At the DFT (PBEsol) level, LiCu3 (Pm-3m) shows a N(E) within ~0.4 eV of EF of 0.299 states/eV per atom.
According to DFT (LDA), A15 Mo3Sn has a N(E) within ~0.4 eV of EF of 0.563 states/eV per atom.
At the LDA (VWN) level, V6Mo3MnCr2 (Cmmm) shows a N(E) within ~0.4 eV of EF of 0.759 states/eV per atom.
At the hybrid DFT (HSE06) level, CdSn2Te2Se (C2) shows a N(E) within ~0.4 eV of EF of 0.090 states/eV per atom.